{"formula": "Hf3S8Sr2", "sg": "C2/m", "case": "at a temperature of 300 K", "xc": "r2SCAN+rVV10", "cutoff frequency for 50% of the phonon heat transport [cm⁻¹]": 34, "cutoff frequency for 90% of the phonon heat transport [cm⁻¹]": 102}
{"formula": "MoO(PO4)", "sg": "P4/n", "case": "at 300 K", "xc": "r2SCAN+U+rVV10", "cutoff frequency for 50% of the phonon heat transport [cm⁻¹]": 75, "cutoff frequency for 90% of the phonon heat transport [cm⁻¹]": 236}
{"formula": "CsDySe3Zn", "sg": "Cmcm", "case": "at a temperature of 600 K", "xc": "r2SCAN+rVV10", "cutoff frequency for 50% of the phonon heat transport [cm⁻¹]": 39, "cutoff frequency for 90% of the phonon heat transport [cm⁻¹]": 105}
{"formula": "Y3AlVS7", "sg": "P63", "case": "at 300 K", "xc": "DFT-r2SCAN", "cutoff frequency for 50% of the phonon heat transport [cm⁻¹]": 45, "cutoff frequency for 90% of the phonon heat transport [cm⁻¹]": 127}